DD-r2SCAN + one-dimensional multiphonon theory with HSE06 coupling predicts that interstitial Ti in β-Si3N4 in P63/m (net spin 2 μB at charge 0 and 1 μB at charge -1, in a metastable form at charge 0) (remark: one charge is never the lowest (negative U); depends on where the coupling is taken; such values missed their lab check badly, and real capture can be far faster) has a direct nonradiative multiphonon electron capture cross section at T = 300 K, initial charge state 0 of 5.2e-22 cm².
DD-RSH-CAM predicts that the Ca_Nb defect in zeta-Nb2O5 (remark: this charge state isn't settled) has a Ca–O nearest-neighbour bond length for charge -1 of 2.14 Å, an off-center distance of the Ca dopant, charge state -1 of 0.31 Å, a Ca–O nearest-neighbour bond length for charge -2 of 2.18 Å, an off-center distance of the Ca dopant, charge state -2 of 0.17 Å, a Ca–O nearest-neighbour bond length for charge -3 of 2.16 Å and an off-center distance of the Ca dopant, charge state -3 of 0.10 Å.
PBE0-D4//rev-vdW-DF2 gives solid Zn2(C10H24N3O)2(Me)2 (C10H24N3O has SMILES CN(C)CC([O-])(CN(C)C)CN(C)C) (molecular crystal, SG P21/c, 2 f.u./primitive cell) (remark: the same calculation in rev-vdW-DF2 missed its lab check on differences between like compounds; melting and decomposition are ignored; this method overstates metal-organics' vapor pressures, on average over tenfold) a log10 vapour pressure (Pa) at 25 °C of -2.9, a log10 vapour pressure (Pa) at 125 °C of 2.8, a log10 vapour pressure (Pa) at 175 °C of 4.7, a log10 vapour pressure (Pa) at 225 °C of 6.1 and a sublimation temperature T_sub at a vapour pressure of 1 mmHg of 383 K.
GGA-PBEsol predicts that an α-In2Se3-type monolayer of In2Se3 (at +4% biaxial strain, in a form with sixfold metals and the middle anion centred (AbCaB), on the polar form's lattice) (remark: not checked against measurements) has an energy difference ΔE with respect to the polar phase of 230.66 meV per 5-atom cell.